Simulation summary

r2SCAN+rVV10 gives a free-standing (001) film of 12 cation layers cut from monoclinic (P21/c) Hf0.5Zr0.5O2 (Hf and Zr in alternate planes, bare) (remark: the same calculation in HSE06 missed its lab check; the k-mesh can miss a band edge) an ionisation energy (from the bulk band edge, face with the higher vacuum level) of 7.81 eV and an ionisation energy (from the bulk band edge, face with the lower vacuum level) of 7.52 eV.